formula; system; theory; remark; result
cleavage of one Cl atom from adsorbed SiH2Cl2 to form SiH2Cl* and Cl* on the Sc/Si termination of ScSi(010) (axes chosen so that c < a < b); -; harmonic transition-state theory on rev-vdW-DF2; "this method missed its lab check on barriers; the program warned about an electronic state; it probably has a faster way to split; no saddle was found on the path"; log10 of the backward rate constant in s⁻¹ (300 °C, per site at unit coverages) 5.9
dissociation of adsorbed cyclo[CH(SiI)CHCHCHCH] into adsorbed Cp and SiI on the Si-terminated (112) surface of tetragonal MoSi2; -; harmonic transition-state theory on optB88-vdW//rev-vdW-DF2; "the same calculation in rev-vdW-DF2 missed its lab check on barriers; the surface itself rearranges; a lower minimum than the products' lies just after the saddle"; log10 of the backward rate constant in s⁻¹ (300 °C, per site at unit coverages) 9.8
the reaction CH3C(C)CH2* → CH2CC* + CH3* on Mo/N-terminated β-Mo2N(001); -; harmonic transition-state theory on rev-vdW-DF2; "this method missed its lab check on barriers; the program warned about an electronic state"; log10 of the backward rate constant in s⁻¹ (300 °C, per site at unit coverages) 4.1
loss of one H atom from adsorbed SiHI to the surface, forming SiI* and H*, on Si-terminated NbSi2(10-12); -; harmonic transition-state theory on RPBE//rev-vdW-DF2; a pose with a barely broken bond is lower; log10 of the backward rate constant in s⁻¹ (300 °C, per site at unit coverages) 9.3
reaction MoO(acac)2(OH)* → MoO2(acac)2* + H* on Mo(110); acac: acetylacetonate; harmonic transition-state theory on optB88-vdW//rev-vdW-DF2; "the same calculation in rev-vdW-DF2 missed its lab check on barriers; the program warned about an electronic state; a lower minimum than the products' lies just after the saddle"; log10 of the backward rate constant in s⁻¹ (300 °C, per site at unit coverages) -1.5
*Ta(CH3)3Cl2 + *AlCl3 → *Ta(CH3)3Cl + *AlCl4 on Al-terminated Al3Ta(110); -; harmonic transition-state theory on rev-vdW-DF2; "this method missed its lab check on barriers; the barrier may be too low, as DFT didn't follow the whole path"; log10 of the backward rate constant in s⁻¹ (300 °C, per site at unit coverages) -4.1
loss of SiH3 from cyclo[C(CH2CH3)(SiH3)CHCHCHCH](a) to give EtCp(a) + SiH3(a) on NiSi2 (Si-terminated (111) surface); -; harmonic transition-state theory on RPBE//rev-vdW-DF2; -; "log10 of the backward rate constant in s⁻¹ (300 °C, per site at unit coverages) -3.4; log10 of the reaction probability per collision from the gas (300 °C) -15.4"
dissociation of SiH3OC(CH3)(CHC(CH3)(O))* into SiH2OC(CH3)(CHC(CH3)(O))* and H* on Si-terminated IrSi(011) (lattice parameters b < a < c); -; harmonic transition-state theory on optB88-vdW//rev-vdW-DF2; "the same calculation in rev-vdW-DF2 missed its lab check on barriers; the saddle has no imaginary mode on a rigid slab; it probably has a faster way to split; the saddle is mainly another motion than the bond's breaking"; "log10 of the backward rate constant in s⁻¹ (300 °C, per site at unit coverages) -4.4; log10 of the reaction probability per collision from the gas (300 °C) 0.0"
C2H2_ads → CHC_ads + H_ads on aluminum-terminated theta-phase CuAl2(001); -; harmonic transition-state theory on optB88-vdW//rev-vdW-DF2; "the same calculation in rev-vdW-DF2 missed its lab check on barriers; the surface itself rearranges"; log10 of the backward rate constant in s⁻¹ (300 °C, per site at unit coverages) 7.0
the reaction RhH(PF3)* → Rh(PF3)* + H* on Rh(111); -; harmonic transition-state theory on RPBE//rev-vdW-DF2; -; log10 of the backward rate constant in s⁻¹ (300 °C, per site at unit coverages) 12.4
*Al(C2H5)3Cl + *Ti(CH3)Cl2 → *Al(C2H5)2Cl + *Ti(C2H5)(CH3)Cl2 on Al-terminated Al3Ti(110); -; harmonic transition-state theory on r2SCAN+rVV10//rev-vdW-DF2; "the same calculation in rev-vdW-DF2 missed its lab check on barriers; the saddle is only one stage's, and another may be higher; the barrier may be too low, as DFT didn't follow the whole path; DFT didn't follow the whole path"; log10 of the backward rate constant in s⁻¹ (300 °C, per site at unit coverages) 3.0
dissociation step *I2 → 2 *I on the (110) facet of IrAl terminated by both Al and Ir; -; harmonic transition-state theory on optB88-vdW//rev-vdW-DF2; "the same calculation in rev-vdW-DF2 missed its lab check on barriers; no saddle, as the path falls straight to the products; a reactant or product has no intact minimum"; log10 of the backward rate constant in s⁻¹ (300 °C, per site at unit coverages) -7.8